Relaxed structures from a DFT study of O on N's site at the perfect basal screw dislocation in GaN (P63mc)

They can include metastable forms and reference structures, such as a clean host or a free molecule. Learned potentials proposed many of the starting structures, and made any amorphous part.

The defect in the dipole's cell (Ga288N287O, charge +1), relaxed in r2SCAN:
576
Lattice="16.6421 -15.5336 1.5917 16.5744 15.5336 -1.592 0 0 12.7345" pbc="T T T"
N 23.27 7.441 -0.688
Ga 10.366 8.081 -0.626
N 12.207 7.453 -0.475
Ga 21.432 8.093 -0.517
N 21.437 10.044 -0.495
Ga 12.214 10.663 -0.483
N 21.432 4.875 -0.409
Ga 12.22 5.5 -0.417
N 17.74 7.458 -0.408
Ga 15.9 8.089 -0.398
N 15.902 10.041 -0.4
Ga 17.743 10.679 -0.396
Ga 21.397 2.928 -0.251
N 15.906 4.865 -0.315
Ga 17.741 5.508 -0.325
N 17.737 12.63 -0.321
Ga 15.902 13.262 -0.293
N 12.204 2.264 -0.185
N 17.725 2.274 -0.14
Ga 15.891 2.915 -0.148
N 15.928 -0.318 0.135
Ga 17.754 0.328 0.109
N 21.452 -0.324 0.189
Ga 12.239 0.318 0.18
N 3.859 2.275 0.209
Ga 29.746 2.914 0.204
N 17.768 -2.903 0.323
Ga 15.927 -2.268 0.298
Ga 23.244 0.351 0.252
N 12.245 -2.918 0.39
Ga 21.46 -2.277 0.416
N 10.429 -0.323 0.378
N 25.997 2.256 0.362
Ga 10.413 -2.267 0.533
N 23.304 -2.888 0.626
Ga 7.609 2.904 0.562
N 7.612 4.856 0.612
Ga 26.05 5.492 0.634
N 10.404 -5.499 0.654
Ga 23.306 -4.85 0.657
N 27.013 -5.494 0.941
Ga 6.702 -4.846 0.939
Ga 24.202 8.087 0.884
N 6.691 -2.893 0.965
Ga 24.2 2.911 1.041
N 24.219 4.852 0.983
Ga 9.443 5.49 0.965
N 9.43 7.446 0.951
Ga 27.032 -2.276 1.066
N 20.503 7.461 1.09
Ga 13.137 8.083 1.125
N 13.14 10.034 1.112
Ga 20.507 10.68 1.114
N 28.858 -2.92 1.208
Ga 4.856 -2.27 1.176
N 27.051 -0.326 1.21
N 9.392 2.25 1.243
N 13.147 4.861 1.198
Ga 20.5 5.514 1.185
N 14.976 7.453 1.193
Ga 18.663 8.095 1.177
N 18.666 10.045 1.187
Ga 14.979 10.672 1.193
Ga 6.645 0.351 1.319
N 18.666 4.871 1.272
Ga 14.982 5.502 1.264
N 14.977 12.623 1.281
Ga 18.662 13.267 1.28
N 4.837 -0.319 1.392
Ga 28.86 0.323 1.426
N 20.471 2.272 1.379
Ga 13.135 2.912 1.397
Ga 18.644 2.922 1.43
N 32.537 -0.321 1.461
Ga 1.152 0.328 1.484
N 14.968 2.271 1.459
N 14.998 -13.267 1.726
N 18.689 -0.317 1.724
Ga 14.998 0.322 1.709
Ga 20.51 0.338 1.736
Ga 18.68 -12.611 1.754
N 13.175 -0.322 1.787
N 28.809 2.262 1.782
Ga 4.794 2.927 1.841
N 18.696 -10.661 1.913
Ga 15.016 -10.03 1.923
N 15.008 -2.909 1.906
Ga 18.69 -2.268 1.906
N 13.178 -10.679 1.988
Ga 20.534 -10.021 2
N 15.006 -8.082 1.994
Ga 18.693 -7.439 2.009
N 18.697 -5.488 1.999
Ga 15.008 -4.858 1.994
N 20.531 -2.902 2.008
Ga 13.169 -2.271 1.955
N 24.312 -0.308 2.005
Ga 9.445 0.32 1.961
N 6.589 2.244 2.026
Ga 26.987 2.915 1.962
N 20.533 -8.071 2.095
Ga 13.168 -7.445 2.063
N 13.17 -5.499 2.076
Ga 20.536 -4.856 2.072
N 9.465 -8.094 2.235
N 9.463 -2.906 2.167
Ga 24.251 -2.257 2.23
N 26.995 4.85 2.185
Ga 6.662 5.489 2.193
Ga 24.235 -7.449 2.302
N 24.243 -5.49 2.269
Ga 9.472 -4.855 2.259
N 7.635 -5.494 2.508
Ga 26.08 -4.86 2.522
Ga 7.641 -2.255 2.547
N 23.269 7.444 2.497
N 26.075 -2.904 2.61
N 10.388 4.853 2.597
Ga 23.269 5.495 2.586
Ga 10.366 8.081 2.557
N 23.197 2.244 2.747
N 12.207 7.451 2.709
Ga 21.432 8.094 2.667
N 21.437 10.045 2.689
Ga 12.213 10.663 2.698
N 3.923 -2.901 2.767
Ga 29.786 -2.277 2.829
N 7.687 -0.311 2.758
Ga 26.057 0.32 2.837
Ga 10.377 2.908 2.833
N 21.43 4.876 2.776
Ga 12.22 5.499 2.767
N 17.74 7.458 2.775
Ga 15.9 8.089 2.785
N 15.902 10.04 2.783
Ga 17.742 10.679 2.788
Ga 21.397 2.929 2.933
N 15.906 4.865 2.869
Ga 17.741 5.508 2.858
N 17.736 12.63 2.863
Ga 15.9 13.264 2.889
N 29.786 -0.326 2.995
Ga 3.903 0.34 3.033
N 12.204 2.264 2.999
N 17.725 2.274 3.043
Ga 15.891 2.915 3.036
N 2.077 -0.316 3.05
Ga 31.614 0.322 3.071
N 17.755 -13.26 3.323
Ga 15.927 -12.617 3.335
N 15.929 -0.318 3.318
Ga 17.755 0.328 3.291
N 21.45 -0.32 3.377
Ga 12.24 0.318 3.364
Ga 23.251 0.353 3.437
N 3.859 2.276 3.393
Ga 29.747 2.915 3.385
N 15.936 -10.67 3.501
Ga 17.773 -10.025 3.511
N 17.768 -2.903 3.505
Ga 15.928 -2.268 3.481
N 26 2.243 3.543
N 21.462 -10.656 3.593
Ga 12.253 -10.031 3.606
N 17.77 -8.076 3.594
Ga 15.93 -7.442 3.585
N 15.932 -5.493 3.587
Ga 17.77 -4.854 3.581
N 12.245 -2.918 3.573
Ga 21.461 -2.273 3.6
N 10.429 -0.323 3.561
N 12.239 -8.085 3.661
Ga 21.464 -7.443 3.702
N 21.469 -5.488 3.68
Ga 12.243 -4.864 3.673
Ga 10.413 -2.267 3.717
Ga 7.609 2.904 3.746
Ga 10.399 -7.449 3.814
N 10.404 -5.5 3.838
Ga 23.306 -4.85 3.838
N 23.301 -2.891 3.81
N 7.612 4.855 3.796
Ga 26.05 5.494 3.818
N 23.302 -8.088 3.872
N 27.013 -5.497 4.125
Ga 6.702 -4.846 4.122
N 6.691 -2.893 4.149
Ga 9.443 5.49 4.149
N 9.43 7.446 4.135
Ga 24.202 8.089 4.068
Ga 27.026 -2.276 4.246
Ga 24.213 2.908 4.212
N 24.22 4.853 4.166
N 20.502 7.462 4.274
Ga 13.137 8.083 4.308
N 13.139 10.035 4.295
Ga 20.507 10.681 4.297
N 28.856 -2.92 4.39
Ga 4.856 -2.27 4.36
N 27.046 -0.33 4.407
N 9.392 2.25 4.427
N 13.147 4.861 4.382
Ga 14.983 5.502 4.448
Ga 20.499 5.515 4.369
N 14.977 7.453 4.376
Ga 18.662 8.095 4.36
N 18.666 10.045 4.371
Ga 14.979 10.672 4.376
Ga 6.644 0.351 4.503
N 18.665 4.872 4.456
N 14.976 12.623 4.465
Ga 18.661 13.267 4.463
N 4.837 -0.319 4.576
N 32.536 -0.32 4.645
Ga 28.857 0.317 4.602
N 14.969 2.271 4.643
N 20.468 2.274 4.563
Ga 13.135 2.912 4.581
Ga 18.643 2.922 4.613
Ga 1.15 0.328 4.667
N 15.001 -13.265 4.911
Ga 18.68 -12.611 4.937
N 18.685 -0.317 4.908
Ga 14.999 0.322 4.892
Ga 20.505 0.339 4.918
N 13.176 -0.322 4.971
N 28.811 2.26 4.965
Ga 4.794 2.927 5.025
N 18.696 -10.661 5.097
Ga 15.016 -10.029 5.107
N 15.008 -2.909 5.089
Ga 13.17 -2.271 5.138
Ga 18.689 -2.267 5.089
Ga 9.445 0.32 5.144
Ga 26.987 2.907 5.136
N 13.179 -10.676 5.174
Ga 20.533 -10.021 5.183
N 15.007 -8.081 5.177
Ga 13.168 -7.446 5.246
Ga 18.693 -7.439 5.192
N 18.696 -5.488 5.182
Ga 15.008 -4.858 5.177
N 20.53 -2.902 5.191
N 24.302 -0.313 5.193
N 6.589 2.244 5.21
N 20.533 -8.071 5.279
N 13.17 -5.499 5.26
Ga 20.535 -4.856 5.254
N 9.465 -8.091 5.42
Ga 9.472 -4.855 5.443
N 9.463 -2.906 5.35
Ga 24.247 -2.259 5.412
N 26.994 4.846 5.369
Ga 6.662 5.49 5.377
Ga 24.235 -7.45 5.485
N 24.242 -5.491 5.452
N 7.635 -5.492 5.692
Ga 26.079 -4.861 5.702
Ga 7.641 -2.255 5.73
N 23.27 7.444 5.681
Ga 10.366 8.08 5.74
N 26.072 -2.905 5.797
N 10.388 4.854 5.781
Ga 23.269 5.494 5.767
N 7.687 -0.311 5.942
N 23.196 2.245 5.927
N 12.207 7.453 5.893
Ga 21.432 8.094 5.851
N 21.437 10.045 5.873
Ga 12.213 10.663 5.879
N 3.923 -2.901 5.951
Ga 29.784 -2.277 6.007
Ga 26.051 0.316 5.996
Ga 10.377 2.908 6.016
N 21.43 4.878 5.959
Ga 12.22 5.499 5.95
Ga 17.74 5.509 6.042
N 17.74 7.458 5.959
Ga 15.9 8.09 5.968
N 15.902 10.041 5.966
Ga 17.742 10.679 5.971
N 17.735 12.631 6.047
Ga 21.396 2.931 6.115
N 15.906 4.865 6.053
Ga 15.9 13.263 6.071
N 2.075 -0.316 6.234
N 29.782 -0.326 6.182
Ga 3.902 0.34 6.217
N 12.204 2.264 6.183
N 17.725 2.274 6.228
Ga 15.891 2.915 6.22
Ga 31.611 0.322 6.252
N 17.756 -13.26 6.507
Ga 15.928 -12.617 6.517
N 15.928 -0.318 6.502
Ga 12.24 0.318 6.547
Ga 17.754 0.328 6.475
N 21.442 -0.32 6.562
Ga 23.237 0.358 6.608
N 3.859 2.276 6.577
Ga 29.748 2.915 6.563
N 15.936 -10.67 6.685
Ga 17.773 -10.025 6.695
N 17.768 -2.903 6.689
Ga 15.928 -2.268 6.665
N 10.429 -0.323 6.745
N 26 2.236 6.731
N 21.462 -10.655 6.777
Ga 12.252 -10.032 6.789
N 12.239 -8.086 6.845
N 17.77 -8.075 6.777
Ga 15.93 -7.442 6.769
N 15.932 -5.493 6.771
Ga 17.77 -4.854 6.765
N 12.246 -2.918 6.757
Ga 21.457 -2.273 6.783
Ga 21.463 -7.443 6.885
N 21.468 -5.488 6.863
Ga 12.243 -4.864 6.857
Ga 10.413 -2.267 6.9
Ga 7.609 2.905 6.929
Ga 10.399 -7.448 6.998
N 10.404 -5.499 7.022
Ga 23.305 -4.851 7.02
N 23.298 -2.893 6.994
N 7.612 4.857 6.979
Ga 26.051 5.492 7
N 23.301 -8.087 7.056
N 27.013 -5.495 7.308
Ga 6.702 -4.846 7.306
N 6.691 -2.893 7.333
N 24.221 4.852 7.348
Ga 9.443 5.491 7.332
N 9.43 7.449 7.319
Ga 24.202 8.087 7.252
Ga 27.025 -2.277 7.421
Ga 24.213 2.91 7.388
Ga 4.856 -2.27 7.543
N 20.502 7.462 7.458
Ga 13.137 8.084 7.491
Ga 18.663 8.096 7.544
N 13.14 10.038 7.478
Ga 20.507 10.68 7.481
N 28.854 -2.918 7.573
N 27.039 -0.33 7.605
N 9.392 2.251 7.611
N 13.147 4.862 7.566
N 18.666 4.872 7.64
Ga 14.982 5.502 7.631
Ga 20.5 5.515 7.553
N 14.976 7.454 7.56
N 18.666 10.046 7.554
Ga 14.981 10.672 7.559
N 14.974 12.625 7.648
Ga 18.662 13.267 7.646
Ga 6.645 0.352 7.686
N 20.471 2.275 7.748
N 4.837 -0.319 7.759
N 32.53 -0.32 7.83
Ga 28.853 0.321 7.781
N 14.968 2.271 7.826
Ga 13.135 2.913 7.765
Ga 18.643 2.923 7.797
Ga 1.149 0.328 7.851
N 15.001 -13.265 8.094
Ga 18.68 -12.612 8.121
N 18.684 -0.316 8.093
Ga 14.998 0.322 8.076
Ga 20.502 0.341 8.103
N 28.815 2.259 8.147
N 13.175 -0.322 8.154
Ga 4.794 2.927 8.209
N 18.696 -10.661 8.281
Ga 15.015 -10.029 8.29
N 15.008 -2.909 8.273
Ga 13.169 -2.271 8.322
Ga 18.689 -2.267 8.273
Ga 9.445 0.32 8.328
Ga 26.995 2.907 8.314
N 13.178 -10.676 8.358
Ga 20.533 -10.021 8.367
N 15.007 -8.082 8.361
Ga 13.167 -7.447 8.43
Ga 18.693 -7.439 8.376
N 13.17 -5.5 8.443
N 18.697 -5.488 8.366
Ga 15.008 -4.858 8.361
Ga 20.535 -4.855 8.438
N 20.53 -2.901 8.377
N 24.284 -0.318 8.377
N 6.589 2.244 8.393
N 20.533 -8.071 8.463
N 9.463 -2.906 8.534
N 9.465 -8.094 8.604
N 24.241 -5.487 8.637
Ga 9.472 -4.855 8.626
Ga 24.235 -2.263 8.595
N 26.992 4.839 8.555
Ga 6.662 5.49 8.561
Ga 24.234 -7.449 8.669
N 7.635 -5.494 8.876
Ga 26.077 -4.868 8.883
Ga 7.641 -2.254 8.914
N 23.271 7.441 8.866
Ga 10.366 8.082 8.924
N 26.07 -2.897 8.977
N 10.388 4.855 8.964
Ga 23.272 5.49 8.952
Ga 21.433 8.093 9.035
N 3.923 -2.901 9.135
N 7.687 -0.311 9.126
Ga 26.001 0.352 9.116
N 23.202 2.247 9.115
N 21.432 4.877 9.143
Ga 12.22 5.5 9.134
N 12.207 7.455 9.076
N 17.74 7.458 9.143
N 15.902 10.042 9.15
N 21.438 10.044 9.056
Ga 12.217 10.659 9.065
Ga 29.786 -2.279 9.184
Ga 10.377 2.909 9.2
N 15.906 4.866 9.237
Ga 17.74 5.509 9.226
Ga 15.9 8.09 9.152
Ga 17.743 10.679 9.155
N 17.736 12.63 9.23
Ga 21.398 2.931 9.299
Ga 15.901 13.263 9.256
N 2.076 -0.316 9.417
N 29.766 -0.326 9.37
Ga 3.902 0.34 9.4
Ga 31.613 0.321 9.436
N 12.204 2.264 9.366
N 17.724 2.275 9.411
Ga 15.891 2.916 9.403
N 17.755 -13.26 9.691
Ga 15.927 -12.618 9.7
N 15.927 -0.318 9.686
N 21.444 -0.32 9.749
Ga 12.24 0.318 9.731
Ga 17.753 0.329 9.659
Ga 29.746 2.916 9.744
Ga 15.927 -2.268 9.849
Ga 23.231 0.365 9.795
N 3.859 2.276 9.76
N 15.935 -10.671 9.869
Ga 17.773 -10.025 9.878
Ga 17.77 -4.854 9.949
N 12.245 -2.918 9.94
N 17.768 -2.903 9.873
N 10.429 -0.323 9.929
N 26.016 2.191 9.916
N 21.462 -10.655 9.961
Ga 12.252 -10.034 9.973
N 12.238 -8.088 10.029
N 17.769 -8.076 9.961
Ga 15.93 -7.442 9.953
N 15.932 -5.493 9.954
N 21.47 -5.486 10.047
Ga 12.243 -4.864 10.04
Ga 21.456 -2.274 9.969
Ga 21.463 -7.442 10.069
Ga 10.413 -2.267 10.084
Ga 7.609 2.905 10.113
N 23.302 -8.086 10.24
Ga 10.399 -7.448 10.181
N 10.404 -5.5 10.205
Ga 23.305 -4.848 10.208
N 23.3 -2.885 10.183
N 7.612 4.856 10.163
Ga 26.051 5.494 10.184
Ga 24.202 8.088 10.435
N 27.014 -5.488 10.492
Ga 6.702 -4.846 10.49
N 6.691 -2.893 10.516
N 24.227 4.841 10.533
Ga 9.443 5.491 10.516
N 9.431 7.448 10.502
Ga 27.024 -2.349 10.595
Ga 24.211 2.897 10.589
N 20.502 7.461 10.641
Ga 4.856 -2.27 10.727
N 13.147 4.862 10.749
Ga 20.5 5.515 10.737
N 14.976 7.455 10.743
Ga 13.137 8.084 10.676
Ga 18.663 8.095 10.728
N 13.14 10.039 10.662
N 18.666 10.045 10.738
Ga 14.982 10.671 10.744
Ga 20.507 10.68 10.665
N 28.855 -2.907 10.755
O 27.067 -0.353 10.769
N 9.392 2.25 10.794
N 18.666 4.872 10.823
Ga 14.982 5.502 10.815
N 14.977 12.623 10.831
Ga 18.662 13.267 10.83
N 4.837 -0.319 10.943
Ga 6.645 0.352 10.869
N 20.47 2.274 10.931
Ga 13.135 2.913 10.948
N 32.533 -0.32 11.011
Ga 1.151 0.328 11.034
Ga 28.91 0.329 10.981
N 14.968 2.271 11.01
Ga 18.643 2.923 10.981
N 14.998 -13.267 11.279
Ga 18.68 -12.611 11.305
N 13.175 -0.322 11.338
N 18.684 -0.317 11.277
Ga 14.998 0.322 11.26
Ga 20.501 0.341 11.289
N 28.803 2.244 11.33
Ga 4.794 2.927 11.392
N 13.177 -10.68 11.543
N 18.696 -10.661 11.464
Ga 15.016 -10.03 11.474
N 15.006 -8.083 11.545
N 18.696 -5.488 11.55
Ga 15.008 -4.858 11.544
N 15.008 -2.909 11.457
Ga 13.169 -2.271 11.505
Ga 18.688 -2.268 11.457
Ga 9.445 0.32 11.511
Ga 26.986 2.906 11.507
Ga 20.533 -10.02 11.551
N 20.533 -8.071 11.646
Ga 13.167 -7.446 11.613
Ga 18.692 -7.439 11.56
N 13.17 -5.5 11.627
Ga 20.535 -4.857 11.623
N 20.529 -2.902 11.56
N 24.354 -0.305 11.564
N 6.589 2.244 11.576
N 9.463 -2.906 11.717
N 26.995 4.839 11.733
Ga 6.662 5.49 11.745
N 9.465 -8.094 11.787
N 24.244 -5.487 11.821
Ga 9.472 -4.854 11.81
Ga 24.251 -2.258 11.783
Ga 24.235 -7.449 11.853
N 7.635 -5.494 12.059
Ga 26.08 -4.864 12.076
Ga 7.641 -2.255 12.098
N 10.388 4.854 12.148
Ga 23.271 5.491 12.134
N 26.081 -2.89 12.157
N 3.923 -2.902 12.318
N 7.687 -0.311 12.309
N 23.2 2.238 12.299
Ga 29.788 -2.282 12.384
Ga 10.377 2.908 12.383
Ga 25.996 0.351 12.468
N 2.076 -0.316 12.6
N 29.783 -0.331 12.552
Ga 3.903 0.34 12.583
Ga 31.62 0.321 12.623
N 17.755 -13.26 12.874
Ga 15.927 -12.618 12.885
N 15.936 -10.671 13.052
N 21.462 -10.655 13.144
Ga 17.773 -10.025 13.062
N 17.769 -8.076 13.145
Ga 15.93 -7.442 13.136
N 15.932 -5.493 13.138
Ga 17.77 -4.854 13.133
Ga 12.253 -10.031 13.157
N 12.238 -8.086 13.213
N 21.47 -5.487 13.231
Ga 12.243 -4.864 13.224
Ga 21.464 -7.442 13.253
N 23.302 -8.087 13.423
Ga 10.399 -7.448 13.365
